1. a-HfO2 with a surface OH coverage of 6.7 per nm², tetrakis(dimethylamido)hafnium adsorbed on a full inhibitor layer of pivalic acid (bound by tBuCOOH + OH* → C5H9O2* + H2O; 3.3 per nm²), 1.19 nm² supercell, gas pressure 10 Pa: transition-state theory on HSE06-D3(BJ)//r²SCAN+rVV10 (remark: not checked against measurements; one patch of a glass that a learned potential made; with estimated vibrations) log10 θ_mol,eq (fractional, non-reactive) at 250 °C -9.7
2. a-InGaZnO (In:Ga:Zn = 3:1:2), O atom (bonded to 3 In and 1 Ga; 2.75 Å from the defect) at an O vacancy holding two H (charge 0; as two H on metals; the missing O was bonded to 2 In, 1 Ga and 1 Zn; nearest metals In at 2.1 Å, In at 2.1 Å, Ga at 2.3 Å, Zn at 2.8 Å and Ga at 3.3 Å): r2SCAN (remark: such values missed their lab check; a learned potential made the glass; includes a lasting rearrangement of the glass) ¹⁷O quadrupolar coupling constant C_Q -3.05 MHz, η (EFG) 0.32
3. bare Mo(110), inhibitor layer of acetic acid (bound by AcOH → C2H3O* + O* + ½ H2), 1.54 nm² cell: r²SCAN+rVV10 (remark: this method missed its lab check on layers' densities and losses; the first product reacted further) stepwise reaction energy per added molecule for a coverage increase from 3.9 to 4.6 molecules/nm² -1.95 eV
4. a-Ga2O3, Ga atom (neighbours O at 1.85, 1.88, 1.90 and 1.97 Å; nearest metal Ga at 2.71 Å; 1.87 Å from the defect) at an O vacancy (charge +1; the missing O was bonded to 3 Ga; nearest metals Ga at 1.8 Å, Ga at 1.9 Å, Ga at 2.6 Å, Ga at 3.1 Å and Ga at 3.5 Å): r2SCAN (remark: not checked against measurements; a learned potential made the glass; this method's Ga and In couplings were 30 to 70% too small in two measured radicals; the isotropic part lacks core polarization; this form is never the stable one in HSE06) isotropic component of the ⁶⁹Ga hyperfine coupling tensor 353 MHz, ⁶⁹Ga principal hyperfine coupling (smallest in magnitude) 331 MHz, principal ⁶⁹Ga hyperfine coupling constant of intermediate magnitude 334 MHz, largest-magnitude ⁶⁹Ga A-tensor principal component 393 MHz
5. amorphous In-Zn mixed oxide with a molar In-to-Zn ratio of 1:2, In atom (with a share of the trapped electrons; neighbours O at 2.16, 2.16 and 2.28 Å; nearest metal Zn at 2.73 Å; 3.01 Å from the defect) at interstitial H (charge -1; as a hydroxyl; nearest metals In at 2.6 Å, Zn at 2.7 Å, In at 2.8 Å, Zn at 2.8 Å and Zn at 2.9 Å): LAK on r²SCAN geometries (remark: such values missed their lab check, which had only other elements; a learned potential made the glass; metals trap two of the electrons, and in HSE06 such forms are almost never as stable as charge +1; includes a lasting rearrangement of the glass; the sign means little, as η is near 1) ¹¹⁵In quadrupolar coupling constant C_Q 303 MHz, η (EFG) 0.91
6. TaN(001)/a-Al2O3/TaN(001) MIM structure with 4.8 added oxygen atoms per nm², Al atom (bonded to 4 O at 1.85 to 1.99 Å; 1.6 Å from the defect's centre; 3.1 Å into the amorphous Al2O3 from the electrode's outer plane) at an O vacancy (2.0 Å into the amorphous Al2O3 from the electrode's outer plane) in a stack: PBEsol ΔSCF on r²SCAN geometries (remark: atoms' shifts narrowly missed their lab check; one small model of the interface; the stack has a lower, rebuilt form; a lower structure may be missing; the shift's zero is unsure by a few tenths of an eV; the frozen core made Al's shifts 12% off in test molecules) ΔEB(Al 2p) relative to the mean EB 3 to 5.5 Å from the metal in amorphous Al2O3 without the defect -1.28 eV, Al 2p ΔBE, initial-state part (ref. mean line 3–5.5 Å from the metal in defect-free a-Al2O3) 0.16 eV, final-state binding-energy shift ΔE_final of Al 2p w.r.t. the site average in pristine a-Al2O3 at a distance of 3 to 5.5 Å from the metal -1.44 eV
7. amorphous In-Ga-Zn oxide (In:Ga:Zn = 4:1:1), O atom (bonded to 1 In, 1 Ga and 2 Zn; 2.64 Å from the defect) at an O vacancy holding one H (charge +1; as H on metal; the missing O was bonded to 3 In and 1 Ga; nearest metals In at 2.1 Å, Ga at 2.2 Å, In at 2.3 Å, In at 2.7 Å and Zn at 3.0 Å): r2SCAN (remark: such values missed their lab check; a learned potential made the glass) ¹⁷O quadrupolar coupling constant C_Q 2.52 MHz, η (EFG) 0.73
8. POF3* → PF3* + O* on Ir(111): RPBE//rev-vdW-DF2 (remark: not checked against measurements) energy of reaction with all species adsorbed separately -0.85 eV
9. α-cristobalite SiO2(101) with 4.9 single silanols per nm², band of the Si-O stretch of OH bonded to Hf and Si (mixed with the motion of the slab's own bonds; one mode per cell) at the reacting site after the step O-H* + HfBr4 → O-HfBr3* + HBr, 1.6 nm² cell: PBEsol (remark: the product may have lower forms) average length of the bonds undergoing the stretching vibration 1.687 Å
10. the gas-phase ion-pair formation e⁻ + OsCp2 → OsCp⁺ + Cp⁻ + e⁻: ωB97M-V//ωB97X-D3(BJ) (remark: not checked against measurements) 0 K thermochemical limit for the reaction 11.04 eV
11. the aqueous equilibrium [Ni(H2O)6]²⁺ + C6H4NO2⁻ ⇌ [Ni(C6H4NO2)(H2O)4]⁺ + 2 H2O, ligand, in any protonation state: picolinate: LC-ωPBE-D3(BJ)/SMD//B3LYP-D4 with no outer waters (remark: the same calculation in ωB97M-V/SMD missed its lab check; the method's mean absolute error on like measurements is 8.8 log units) decadic logarithm of the complexation constant at 25 °C 15.1
12. AlH3(N(CH3)3)(ads) → AlH2(N(CH3)3)(ads) + H(ads) on IrAl(110) (Al/Ir-terminated): optB88-vdW//rev-vdW-DF2 (remark: this method puts whole depositions too far uphill; a bond is so stretched that an adsorbate may be little more than its pieces) energy of reaction with all species adsorbed separately -0.15 eV
13. bixbyite In2O3, Hf-O pair (Hf_In–O_i), q = -1, 6-fold coordinated In site, host In–O bond lengths 2.13–2.23 Å: r2SCAN O Bader charge (one atom, 3.3 Å from the defect center) -1.31 e, average partial charge from Bader analysis of 2 oxygen atoms 3.4 Å away from the defect center -1.28 e, In Bader charge (one atom, 3.5 Å from the defect center) 1.93 e, O Bader charge (one atom, 3.6 Å from the defect center) -1.29 e
14. baddeleyite (ZrO2), Ag incorporated on the Zr sublattice, most favourable atomic arrangement for each defect charge: r2SCAN (remark: the supercell may bias an open shell's anisotropy; not checked against measurements) strain derivative of the defect formation energy, dE_f/dε, for biaxial tension in the (001) plane, q = -2, EF at the VBM -212 meV/%, strain coefficient of the formation energy for uniaxial stress along [100], tension positive, charge state q = -2, EF = VBM -81 meV/%
15. polar o-ZrO2 with 6.25% of the cations replaced by Y and 1.56% of the O sites left vacant as compensation, (001) film, equibiaxial strain -1%, one SQS realization, cell contents Zr30Y2O63: r2SCAN (remark: not checked against measurements) computed energy gap (counting any defect levels) 3.81 eV
16. gas-phase dissociative electron attachment e⁻ + GaMe(Me-amd) → Ga(Me-amd) + CH3⁻, Me-amd: N,N'-dimethylacetamidinato: r²SCAN-D4//ωB97X-D3(BJ) (remark: not checked against measurements) 0 K thermochemical limit for the reaction 1.43 eV